Calculated properties

Calculations on a Ti vacancy defect in tetragonal TiSrO3 (I4/mcm, no. 140) (charge -1, spin 1/2, about C1 symmetry, nucleus: Sr with 12 O at 2.49 to 2.90 Å, 2.49 Å from the atom with the most spin) with r²SCAN on HSE06 geometries (remark: this charge is never the stable one; the state is in doubt; some of the distortion may be the host's own; the isotropic part lacks core polarization) yield an isotropic ⁸⁷Sr hyperfine coupling constant of 0.43 MHz and a b(⁸⁷Sr) (hyperfine convention A∥ = a + 2b) of -0.35 MHz.